Calculations on antimony-site carbon (C_Sb) in cubic ordered Ga₀.₂₅Al₀.₇₅Sb in #215 (growth conditions most conducive to defect formation) with r2SCAN+rVV10 with HSE06 band edges yield a charge-state 0 formation energy (EF at the VB maximum) of 2.32 eV and a charge-state -1 formation energy (EF at the VB maximum) of 2.37 eV.
Calculations on orthorhombic CoTa₂Se₅ in #63 with r2SCAN+rVV10 yield an exfoliation energy normalised by in-plane area of 20.7 meV/Å^2, an exfoliation energy per atom of 70 meV per atom, a Fermi-level DOS of the isolated layer of 0.23 per eV per atom, an energy overlap between the valence and conduction bands of a single layer of 0.38 eV and a single-layer work function Φ of 5.23 eV.
With r2SCAN with HSE06 band edges, we obtain for a barium-site vacancy (V_Ba) in yavapaiite-type BaGe(PO₄)₂ (growth conditions most conducive to defect formation) a charge-state -1 formation energy (EF at the VB maximum) of 5.01 eV and a charge-state -2 formation energy (EF at the VB maximum) of 6.88 eV.
Calculations on a neutral gadolinium-site vacancy (V_Gd) in monoclinic Gd₂RuO₆ in #15 (4e site (0, 0.63, 0.25), under Gd-rich conditions) with DFT (r2SCAN) yield a defect formation energy without geometry optimisation of 13.08 eV.
Calculations on the (011̄2) calcite-type chromium(III) borate surface (top layer half a layer of BO, then O) with r2SCAN+U yield a displacement of surface boron atoms away from the middle of the slab of -0.56 angstrom and a displacement of surface oxygen atoms away from the middle of the slab of -0.18 angstrom.
Calculations on a statistically disordered mixed crystal of CuWₓMo₁₋ₓO₄ (x = 0.75) in #2 with DFT (r2SCAN) yield a mean magnitude of ms(Cu) inside atomic spheres of 0.67 μ_B and a mean magnitude of ms(O) inside atomic spheres of 0.05 μ_B.
Calculations on interstitial As in SrCa8As6 in R-3 (in the growth that favours it most) with r2SCAN+rVV10 with HSE06 band edges yield a formation energy (EF = Eg/2) of 2.25 eV.
With r2SCAN+rVV10, we obtain for the (011) monoclinic Ge₃F₈ surface in #14 (top layer Ge, then F, from the bulk band edges) an E_vac − E_CBM of 3.31 eV.
Calculations on zirconium-site dysprosium (Dy_Zr) in hexagonal Zr₂N₂Se in #194 with hybrid DFT (HSE06) (remark: 4f levels left out) yield a (0/−) defect level above the top of the valence band of 0.01 eV and a (0/−) defect level below the bottom of the conduction band of 1.14 eV.
With r2SCAN with HSE06 band edges, we obtain for K on Y's site in cubic Y2O3 in Ia-3 (site 8a at 0 0 0) (remark: further charges may be stable) a full width at half maximum of the emission band at 300 K for electron capture at charge -1 of 0.65 eV.
With r2SCAN with HSE06 band edges, we obtain for a native oxygen interstitial (Oᵢ) in tetragonal barium tungstate a no. of unpaired e⁻ (charge +3) of 1, a no. of unpaired e⁻ (charge +2) of 0.00, a no. of unpaired e⁻ (charge +1) of 1, a no. of unpaired e⁻ (charge 0) of 0.00, a no. of unpaired e⁻ (charge -1) of 1 and a no. of unpaired e⁻ (charge -2) of 0.00.
Calculations on a native sodium interstitial (Naᵢ) in rhombohedral Na₃SmBr₆ in #148 with r2SCAN+rVV10 with HSE06 band edges (remark: further charges may be stable; 4f levels left out) yield a (+/0) defect level above the top of the valence band of 4.45 eV and a (+/0) defect level below the bottom of the conduction band of 1.14 eV.
With DFT (r2SCAN), we obtain for the (111) surface of SiO2 in Fd-3m (ending in half a plane of O over Si) a displacement of surface oxygen atoms away from the middle of the slab of -0.37 angstrom.
With DFT (r2SCAN), we obtain for the (001) monoclinic Rb₂Ag(SCN)₃ surface in #14 (top layer S, then Ag) a displacement of surface sulfur atoms away from the middle of the slab of -0.01 angstrom.
Calculations on the (110) tetragonal ZnNi₂O₄ surface in #88 (top layer half a layer of Zn, then O) with DFT (r2SCAN) yield a direction-averaged surface stress (tensile positive) of 1.3 N/m.
With r2SCAN with HSE06 band edges, we obtain for antisite sodium on the lutetium sublattice (Na_Lu) in orthorhombic Na₂LuMoO₄(PO₄) in #73 (growth conditions most conducive to defect formation) (remark: further charges may be stable) a charge-state -1 formation energy (EF at the VB maximum) of 4.19 eV and a charge-state -2 formation energy (EF at the VB maximum) of 6.52 eV.
With DFT (r2SCAN), we obtain for the (111) monoclinic SrCa₅O₆ surface in #12 (top layer Ca₂O₂, then SrCaO₂) a position of filled surface states above the valence band edge of 0.15 eV, an unoccupied surface-state position below the conduction band edge of 0.79 eV and a direction-averaged surface stress (tensile positive) of 0.7 N/m.
With r2SCAN with HSE06 band edges, we obtain for a native hydrogen interstitial (Hᵢ) in tetragonal potassium tetrahydroborate in #137 (in equilibrium with the competing phases the host would decompose into) a charge-state +1 formation energy (EF at the VB maximum) of -1.28 eV, a charge-state 0 formation energy (EF at the VB maximum) of 2.78 eV and a charge-state -1 formation energy (EF at the VB maximum) of 7.21 eV.
With hybrid DFT (HSE06), we obtain for the calcium-magnesium pair (Ca_Zr–Mg_Zr) in baddeleyite (zirconium dioxide) (remark: shallow levels aren't counted) a most negative stable charge state of -4 e.
With hybrid DFT (HSE06), we obtain for a zinc-site vacancy (V_Zn) in orthorhombic zinc monoarsenide (remark: further charges may be stable) a (0/−) defect level above the top of the valence band of 0.00 eV, a (0/−) defect level below the bottom of the conduction band of 0.90 eV, a (−/2−) defect level above the top of the valence band of 0.03 eV and a (−/2−) defect level below the bottom of the conduction band of 0.87 eV.
Calculations on the (103) tetragonal BiOSe surface in #139 (top layer half a layer of Bi, then OSe) with DFT (r2SCAN) yield a calculated surface electronic gap of 0.00 eV.
Calculations on O on F's site in GaAlF6 in R-3 with r2SCAN with HSE06 band edges yield an emission FWHM at 300 K for hole capture in charge state -1 of 0.86 eV.
Calculations on a statistically disordered mixed crystal of SnₓNb₁₋ₓSe₂ (x = 0.952) in #164 with r2SCAN+rVV10 yield a mean Sn–Se NN distance of 2.72 angstrom and a mean Nb–Se NN distance of 2.64 angstrom.
Calculations on the (101) orthorhombic La₇GdO₁₂ surface in #24 (top layer LaO₂, then La₃O₃ and, on the other side, top layer La, then LaGdO₆) with DFT (r2SCAN) yield an average surface energy of 0.95 J/m2, a position of filled surface states above the valence band edge of 0.31 eV, an unoccupied surface-state position below the conduction band edge of 0.43 eV and a half the trace of the mean surface stress tensor (tensile positive) of 0.2 N/m.